Calculated properties

Within r2SCAN meta-GGA, an ordered alloy with tin at a site fraction x = 1/8 on the aluminum sublattice of AlN in P63mc (wurtzite structure, neutral Al7SnN8 supercell, space group Cm, uniaxial tension along [0001], all other stress components relaxed) (remark: the cell distorts with no load, and only one orientation of that was followed) is found to have a strain energy (at 11.9% tensile strain) of 136.5 meV/atom and a strain energy (at 12.5% tensile strain) of 149.0 meV/atom.
Ti2AlC in P63/mmc (MAX phase, uniaxial tension along [2-1-10], all other stress components relaxed) was studied in DFT (PBEsol), where its true tensile stress (at 15% tensile strain) equals 29.4 GPa, its true tensile stress (at 17.5% tensile strain) equals 31.5 GPa, its true tensile stress (at 19.1% tensile strain) equals 31.8 GPa, its true tensile stress (at 20% tensile strain) equals 31.9 GPa, its true tensile stress (at 21.2% tensile strain) equals 31.1 GPa and its true tensile stress (at 22.5% tensile strain) equals 25.6 GPa.
Within r2SCAN meta-GGA, an O atom (bonded to 1 In and 2 Ga; 2.65 Å from the defect) at interstitial H (charge -1; as a hydroxyl; nearest metals Ga at 2.3 Å, Ga at 2.5 Å, In at 2.6 Å, In at 3.1 Å and In at 3.2 Å) in amorphous InGaZnO_x (In/Ga/Zn molar ratio 3/2/1) (remark: such values missed their lab check; a learned potential made the glass; metals trap two of the electrons, and in HSE06 such forms are almost never as stable as charge +1; includes a lasting rearrangement of the glass) is found to have a quadrupole coupling C_Q of ¹⁷O of 5.36 MHz and a field-gradient asymmetry η of 0.51.
A surface O atom (bonded to H, and to C of the adsorbate; 2.2 Å above the adsorbate-free surface's top heavy atom) beside reacted COS (turned into CHO2S (with OH from the slab, on Hf)) on (-111)-oriented monoclinic HfO2 after surface hydroxylation (2.3 × 10¹⁴ terminal and 2.3 × 10¹⁴ bridging OH groups/cm²) (coverage = 0.76/nm2) was studied in r²SCAN on r²SCAN+rVV10 geometries (remark: other products may be lower), where its Bader charge of O (ground state) equals -1.18 e and its Bader charge of O (with the core hole, counting its charge) equals -0.76 e.
the gas-phase dissociation FeCpMe(CO)2⁻ → FeMe(CO)2⁻ + Cp was studied in ωB97M-V//ωB97X-D3(BJ) (remark: not checked against measurements; the double hybrid and the other functionals disagree; spin-contaminated), where its dissociation energy at 0 K equals 2.23 eV.
Within r2SCAN meta-GGA, an O vacancy with added NH near the interface of HfO2/SiO2 on Si(001) (model 2) (d = 0.0 Å into Si, interface 1: upper Si(001)/SiO2) (remark: one site in one model; this method missed its lab check) is found to have a N-H bond length (charge state 0) of 1.017 Å, a harmonic N-H stretch wavenumber (charge state 0) of 3491 cm-1, an anharmonic N-H stretch wavenumber (charge state 0) of 3347 cm-1, a harmonic N-D stretch wavenumber (charge state 0) of 2551 cm-1 and an anharmonic N-D stretch wavenumber (charge state 0) of 2473 cm-1.
perovskite BaTiO3:La,Sc (4 La_Ba + 4 Sc_Ti per 8 f.u.) (Cc (No. 9), one stress-free SQS cell, pseudocubic setting with a ≤ b ≤ c) was studied in DFT-LDA (remark: not checked against measurements; the cell is polar, so this may be a frozen ferroelectric's response; includes local shifts around the defects), where its ionic polarization from formal charges equals 14.7 μC/cm².
A surface O atom (bonded to 3 W, and to Mo of the adsorbate; 0.1 Å above the adsorbate-free surface's top heavy atom) beside reacted Mo(CO)6 (split into C5MoO5 (on O) and CO (on W)) on O-covered W(110) (0.50 ML, threefold sites, 2×1) (coverage = 0.88/nm2) was studied in r²SCAN on r²SCAN+rVV10 geometries (remark: other products may be lower), where its Bader charge of O (ground state) equals -1.20 e and its Bader charge of O (with the core hole, counting its charge) equals -0.81 e.
Within r2SCAN meta-GGA, Ga on Mo's site in MoC in P-6m2 (rich limits set by the pure elements or spontaneous vacancies, ignoring other compounds) (remark: not checked against measurements) is found to have a solution energy (Mo-rich, Ga from bulk Ga) of 4.26 eV and a solution energy (C-rich, Ga from bulk Ga) of 3.83 eV.
diamond (Fd-3m) with Si_C defects at a concentration of 2.8×10²¹ cm⁻³ (site fraction 1.56%) (periodically doped with neutral impurities, r2SCAN cell parameters from before doping, excluding SOC) was studied in r2SCAN meta-GGA (remark: not checked against measurements), where its number of free carriers per dopant in the host's bands equals 0.00.
a threefold-coordinated In atom (two As neighbors, one O neighbor, one dangling bond) near the HfO2/In-terminated InAs(001) interface (0.3 Å into the InAs from interface 1, the upper cation-terminated (001) face of InAs against HfO2, total charge 0, reaction: In• + HCl → In-Cl + H) was studied in HISS (remark: one path at one site in one model; an end point may not be fully relaxed; not checked against measurements), where its reaction energy from separated reactants to separated products equals 1.00 eV.
Within r2SCAN meta-GGA, an O atom (bonded to 3 In and 1 Zn at 2.00 to 2.23 Å) in amorphous InGaZnO_x (In/Ga/Zn molar ratio 5/1/3) (defect-free, melt-quenched sample 6) (remark: such values missed their lab check; a learned potential made the glass; the sign means little, as η is near 1) is found to have a quadrupole coupling C_Q of ¹⁷O of -1.44 MHz and a field-gradient asymmetry η of 0.96.